{"formula": "CrFe2Pt", "sg": "I-4m2, #119", "xc": "PBEsol+DMFT", "maximum PM-phase persistent d-shell moment [μ_B]": 1.455, "largest instantaneous d-shell moment m_inst [μ_B]": 2.356, "ratio of the quasiparticle effective mass to the band mass": 2.659}
{"formula": "PdAu2", "sg": "C2/m", "case": "-3.6% uniaxial strain along [010]", "xc": "PBEsol+DMFT", "maximum PM-phase persistent d-shell moment [μ_B]": 0.014, "largest instantaneous d-shell moment m_inst [μ_B]": 0.617, "ratio of the quasiparticle effective mass to the band mass": 1.022}